Computed values

Crystal & Symmetry & Method & ΔE$_f$ [eV atom⁻¹] \\
\hline
Li$_5$Ti$_8$O$_{16}$ & P1 & r2SCAN & -3.03 \\
LiCaPO$_4$ (lithium calcium phosphate) & P31c & PBE0 & -2.83 \\
GaBi$_3$ & R$\bar{3}$m & r²SCAN+rVV10 & 0.10 \\
Sr$_3$CuVN$_3$ & P$\bar{3}$ & HSE06 & -0.77 \\